At the LAK on r²SCAN geometries level, an O atom (bonded to 1 In, 1 Ga and 1 Zn; 2.94 Å from the defect) at an O vacancy holding one H (charge -1; as H on metal; the missing O was bonded to 2 In, 1 Ga and 1 Zn; nearest metals Ga at 1.8 Å, In at 1.9 Å, Zn at 2.6 Å, In at 3.0 Å and Ga at 3.6 Å) in amorphous In-Ga-Zn oxide (In:Ga:Zn = 1:3:2) (remark: such values missed their lab check; a learned potential made the glass; it may ionize in a larger cell; metals trap two of the electrons, and in HSE06 such forms are almost never as stable as charge +1) shows a ¹⁷O NMR quadrupolar coupling parameter C_Q of 4.62 MHz.

At the DFT-r2SCAN level, a Zn atom (bonded to 4 O; 2.75 Å from the defect) at interstitial H (charge +1; as a hydroxyl; nearest metals Zn at 2.3 Å, In at 2.7 Å, Zn at 2.7 Å, Zn at 2.8 Å and In at 2.8 Å) in amorphous InZnO_x (In/Zn = 1/3) (remark: not checked against measurements; a learned potential made the glass; without the cell's charged background, about 0.2 eV higher per unit of positive charge; with the core hole its sign may differ) shows a Zn 1s binding energy shift without final-state effects, relative to the Zn average in the defect-free film of 0.14 eV and a Zn 1s BE shift (initial state only, same atom, defective minus pristine) of 0.22 eV.

According to LAK on r²SCAN geometries, an O atom (bonded to 2 Ga; to 2 Ga and 1 Zn without the defect; 2.98 Å from the defect) at interstitial H (charge -1; as a hydroxyl; nearest metals Zn at 2.6 Å, Ga at 2.7 Å, In at 2.7 Å, Zn at 2.8 Å and Ga at 2.8 Å) in glassy InGaZnO4 (remark: such values missed their lab check; a learned potential made the glass; metals trap two of the electrons, and in HSE06 such forms are almost never as stable as charge +1) has a ¹⁷O NMR quadrupolar coupling parameter C_Q of -6.48 MHz.

At the r²SCAN-D4//PBE0-D3(BJ) level, the gas-phase reaction As(NMe2)3 + NH3 → As(NH2)(NMe2)2 + HNMe2 (remark: not checked against measurements) shows an enthalpy change of the reaction at 298 K of 8.7 kJ mol⁻¹.

At the HSE06 (relaxed in HSE06) level, the self-trapped-hole peroxide state (q = +2) in a-In-Ga-Zn-O with In:Ga:Zn = 3:2:1 (remark: a learned potential made the glass; not checked against measurements, and a related check on crystals missed) shows a standard deviation over sites at the top of the valence band of the effective correlation energy U of 0.21 eV.

At the r²SCAN+rVV10 level, a free-standing (-101) film of 8 cation layers cut from monoclinic (P21/c) Hf0.5Zr0.5O2 (Hf and Zr in alternate planes, with 3 × (O replaced by NH) on each face per 35 Å² cell) (remark: not checked against measurements) shows a surface energy per unit area (mean of both faces, relative to the crystal and free NH3 and H2O at 0 K) of 3.1 J m-2, an excess energy over the bulk monoclinic (P21/c) polymorph and free NH3 and H2O molecules at 0 K of 848.1 meV per cation and an energy of reaction of the bare film with NH3 to release H2O, per O replaced by NH (exothermic if negative) of 1.003 eV.

According to RPBE on PBEsol geometries, Cl interstitial at the 1/2⟨110⟩ edge dislocation in Rh [Fm-3m, no. 225] (slip vector 1/2⟨110⟩ on (111), line sense along ⟨112⟩, one defect per 9.3 Å of dislocation length) (remark: the same calculation in r2SCAN missed its lab check in other metals) has a defect–dislocation binding energy, positive for attraction of 3.31 eV.

According to RPBE//rev-vdW-DF2, cyclo[CH2CH2CHCHCH] adsorbate on the Al-terminated (100) surface of RuAl (remark: the same calculation in rev-vdW-DF2 missed its lab check) has an E_f (vs. CH4(g), H2(g)) of 5.60 eV.

According to B2GP-PLYP-D3(BJ)//ωB97X-D3(BJ), the vapor-phase elimination of atomic Cl from SiCl(OH)2 to give Si(OH)2 (remark: not checked against measurements) has a bond dissociation energy (BDE) at 0 K of 2.71 eV.

According to optB88-vdW//r²SCAN+rVV10, the reaction [C5H14NSi]* + AlMe3 → Me* + [C5H14NSi]AlMe2* (AlMe3 = trimethylaluminium) at a full inhibitor layer of (dimethylamino)trimethylsilane (bound by SiMe3(NMe2) → SiC5H14N* + ½ H2; 1.9 per nm²) on clean Ru(0001) surface (supercell area of 1.57 nm²) (remark: not checked against measurements; other bonds change too) has an energy of the adsorbed products relative to the separated reactants of -0.85 eV.

According to r²SCAN with spin–orbit coupling + Boltzmann transport, face-centered cubic Au has an electron-phonon resistivity ρe-ph at T = 295 K of 3.27 μΩ-cm, an electron-phonon resistivity ρe-ph at T = 373 K of 4.15 μΩ-cm and an electron-phonon resistivity ρe-ph at T = 673 K of 7.52 μΩ-cm.

According to DFT-PBEsol, tetragonal (P42/nmc) HfO2 with Si on 3.12% of the cation sites and Ti on 3.12% of the cation sites (stress-free, one quasi-random Hf30SiTiO64 cell) (remark: the same calculation in r2SCAN+rVV10 missed its lab check; the tetragonal cell is distorted, and is tetragonal only on average) has an εr^S (static, mean) of 37.2, a lowest principal static dielectric constant at constant strain of 20.7, an intermediate principal low-frequency dielectric constant at constant strain, ionic plus electronic of 42.0 and a largest principal low-frequency dielectric constant, clamped (fixed strain) of 48.8.

According to RPBE//rev-vdW-DF2, the dissociation of adsorbed SiCl3CH3 into adsorbed CH3 and SiCl3 on Si-terminated ZrSi2(021) (lattice parameters c < a < b) has an Ea,app (from the gas-phase reactant) of 2.42 eV.

According to harmonic transition-state theory on RPBE//rev-vdW-DF2, the surface reaction CH3C(CH3)OH_ads → CH3C(CH2)OH_ads + H_ads on single-crystal Mo(110) has a log10 kf(200 °C) in s⁻¹ of 10.2, a log10 kf(300 °C) in s⁻¹ of 10.7, a log10 kf(400 °C) in s⁻¹ of 11.1 and a log10 of the reverse reaction rate per site in s⁻¹ at unit coverages and 300 °C of 3.2.

According to RPBE//r²SCAN+rVV10, the removal of one surface atom as CuI2(g) on I adsorbed on clean Cu(110), coverage 11.2 nm⁻² (cell area 0.72 nm²) (remark: not checked against measurements; a rebuilt layer, which a real surface needn't reach; an upper bound) has an E_removal (easiest site found, any ligands from the surface) of 1.37 eV.

At the DFT-r2SCAN level, W diffusing by the vacancy mechanism in Ta2C [P-3m1, no. 164] (on the Ta sublattice, in a pair with one Ta vacancy) shows a μ(W) at the transition state of 0.0 μB, a relaxation volume ΔV_rel at the transition state of -4.0 Å^3, a shortest W-Ta interatomic distance at the saddle point of 2.71 angstrom and a shortest W-C interatomic distance at the saddle point of 2.89 angstrom.

According to DLPNO-CCSD(T)/CBS//B3LYP-D4 plus ωB97M-V/SMD solvation, the aqueous cleavage of the Si-H bond of Si(BH3⁻)(SiH3)(OH)-H (a cluster model of silicon with boron) by HF2⁻ (direct mechanism with no adduct intermediate, 3 additional explicit waters, etchant concentration 1 mol/L) (remark: this method missed its lab check; continuum solvation is poor at so high a charge) has a free energy of the pre-reaction complex with respect to the isolated reactants at 25 °C of 28.0 kJ mol⁻¹, a Gibbs free energy of activation for Si–F bond formation, Si–H bond cleavage and H transfer at 25 °C relative to the separated reactants of 108.2 kJ mol⁻¹ and a Gibbs free energy of the product complex relative to the separated reactants at 25 °C of -63.8 kJ mol⁻¹.

According to DFT-r2SCAN, a dangling orbital on arsenic back-bonded to one In and two Ga atoms close to where Al2O3 meets the In0.5Ga0.5As(110) surface (1.0 Å into the In0.5Ga0.5As from interface 1, the upper (110) face of In0.5Ga0.5As against Al2O3, total charge 0, reaction: As• + H2 → As-H + H) (remark: one path at one site in one model; the released atom ends up bonded, not free; not checked against measurements) has a total-energy change from separated reactants to separated products of 2.58 eV.

At the scalar-relativistic r²SCAN level, a free pair of neutral chromium and tellurium atoms (lowest-energy state found, classical scattering from the repulsive branch, Te incident on Cr at rest, as a function of laboratory energy) (remark: not checked against measurements) shows a nuclear stopping cross section per target atom at a projectile energy of 345 eV of 659 eV Å², a nuclear stopping cross section per target atom at a projectile energy of 1036 eV of 1220 eV Å², a nuclear stopping cross section per target atom at a projectile energy of 3454 eV of 2100 eV Å² and a nuclear stopping cross section per target atom at a projectile energy of 10362 eV of 3290 eV Å².

According to r²SCAN with HSE06 band edges, a substitutional B impurity at the O site in tetragonal ZrO2 (under the most favourable growth conditions for the dopant, Δμ_B = -1.35 eV and Δμ_O = -5.34 eV relative to the elemental phases) (remark: not checked against measurements) has a defect formation energy ΔHD,q (q = -2, EF = EV) of 13.85 eV and a defect formation energy ΔHD,q (q = -3, EF = EV) of 17.59 eV.

According to HSE06+rVV10 on r²SCAN+rVV10 geometries, one rhenium atom on an unsupported, defect-free monolayer of 1H-WS2 (remark: the same calculation in r2SCAN+rVV10 missed its lab check; a second code binds it more weakly; a lower state that displaces an atom of the sheet isn't counted) has a binding energy at the most stable site, relative to the free atom (positive = bound) of 1.05 eV.

According to PBEsol at r²SCAN's lattice, a substitutional P impurity at the O site in alpha-quartz SiO2 (charge 0, C1 symmetry, atom: the defect's P, with 2 Si as neighbours) has a highest single-atom vibrational wavenumber with all other atoms frozen of 428 cm^-1.

At the DFT-r2SCAN level, the Be (01-12) surface [P63/mmc, no. 194] (Be atom 0.75 Å beneath the top atom of a relaxed 1×1 slab, 15.8 Å thick, cleaved across a 0.44 Å interlayer gap) shows an outward relaxation relative to the bulk-terminated position of 0.06 angstrom, a magnitude of the lateral shift from the unrelaxed bulk position of 0.09 angstrom and a minimum Be-Be distance of 2.129 angstrom.

According to transition-state theory on CCSD(T)//PBE0-D3(BJ) with Lindemann falloff, the gas-phase reaction Al(CH3CH(CH2)CH3)2(acac) → Al(CH3CH(CH2)CH3)(acac)(CH3) + CH3CHCH2 (acac: acetylacetonate) (remark: the same calculation in ωB97M-V missed its lab check on main-group rates) has a log10(k/s⁻¹) at 300 °C and 100 Pa N2 of -9.2.

According to DLPNO-CCSD(T)/CBS//B3LYP-D4 plus ωB97M-V/SMD solvation, Si–C bond cleavage by aqueous OH⁻ in the low-k organosilicate cluster model Si(OH)2F-CH3 (1 M etchant, 3 more waters treated explicitly, associative channel) (remark: this method missed its lab check; the change with temperature is unreliable) has a decadic logarithm of the Eyring–Polanyi rate per bond in s⁻¹ at 80 °C with etchant at 1 mol dm⁻³ of -7.5.

At the scalar-relativistic r²SCAN level, a free pair of neutral vanadium and rhenium atoms (lowest-energy state found, classical scattering from the repulsive branch, V incident on Re at rest, as a function of laboratory energy) (remark: not checked against measurements) shows a nuclear stopping cross section per target atom at a projectile energy of 127 eV of 164 eV Å², a nuclear stopping cross section per target atom at a projectile energy of 382 eV of 331 eV Å², a nuclear stopping cross section per target atom at a projectile energy of 1274 eV of 648 eV Å² and a nuclear stopping cross section per target atom at a projectile energy of 3821 eV of 1060 eV Å².

At the r²SCAN+rVV10//rev-vdW-DF2 level, the CuAl2 (110) surface [I4/mcm, no. 140] (outer planes as cut: Al/Al2/Al/Cu2 at depths of 0.0/1.4/2.7/3.5 Å, axes: 6.0 × 6.0 × 4.9 Å) (remark: not checked against measurements) shows a work function φ of 4.3 eV.

At the r²SCAN+rVV10//rev-vdW-DF2 level, the reaction MoF6(g) + 7/2 SiH4(g) → MoSi2(s) + 3/2 SiF4(g) + 7 H2(g) (remark: this method missed its lab check, putting depositions too far uphill) shows a reaction energy from total electronic energies of -8.60 eV, a reaction free energy at 200 °C with each gas at 1 bar of -10.66 eV, a reaction free energy at 300 °C with each gas at 1 bar of -11.05 eV and a reaction free energy at 400 °C with each gas at 1 bar of -11.45 eV.

According to LAK on r²SCAN geometries, an O atom (bonded to 2 In and 2 Zn; 3.40 Å from the defect) at interstitial H (charge -1; as a hydroxyl; nearest metals Ga at 2.3 Å, Zn at 2.5 Å, Zn at 2.5 Å, Zn at 2.5 Å and Ga at 2.6 Å) in non-crystalline In–Ga–Zn oxide with [In]:[Ga]:[Zn] = 4:2:3 (remark: such values missed their lab check; a learned potential made the glass; it may ionize in a larger cell; metals trap two of the electrons, and in HSE06 such forms are almost never as stable as charge +1) has a ¹⁷O NMR quadrupolar coupling parameter C_Q of -2.02 MHz.

According to PBE0-D3(BJ)/SMD//B3LYP-D4, the aqueous cleavage of the Si-N bond of Si(NH2)3-NHSiH3 (a cluster model of silicon nitride) by HO2⁻ (keeping its O-O bond) (1 M etchant, 3 more waters treated explicitly, associative channel) (remark: this method missed its lab check; in ωB97M-V/SMD it lies below a neighboring minimum, so is no barrier from that side) has a TS3 free energy vs. free reactants (H transfer with Si-N bond rupture, 25 °C) of 45.0 kJ mol⁻¹.

At the LAK on r²SCAN geometries level, a Zn atom (bonded to 4 O; 3.52 Å from the defect) at an O vacancy holding one H (charge +1; as H on metal; the missing O was bonded to 4 Zn; nearest metals Zn at 1.8 Å, Zn at 1.8 Å, Zn at 2.4 Å, Zn at 2.9 Å and Zn at 3.1 Å) in amorphous InZnO_x (In/Zn = 1/5) (remark: such values missed their lab check; a learned potential made the glass) shows a ⁶⁷Zn C_Q of -14.1 MHz.

At the RPBE//r²SCAN+rVV10 level, the etch step (*N)2(*NH)TiF + HF(g) + H2O(g) → (*N)2TiF2···*NH2 + H2O(g) (HF adding across the Ti-N back bond (to *NH), with H2O as the proton's relay; Ti in place of the reacting Si atom) on (0001)-oriented β-Si3N4 covered by NH2 and NH species at respective areal densities of 6.0 and 6.0 per nm² (in-plane cell area of 1.50 nm²) (remark: not checked against measurements) shows a co-adsorption energy of the two reactant molecules (negative if bound) of -0.73 eV, a ΔE_rxn with reactants and products at infinite separation of -0.35 eV, a relative energy of the adsorbed product state (separated reactants = 0) of 0.10 eV and an energy required to desorb the volatile reaction product of -0.45 eV.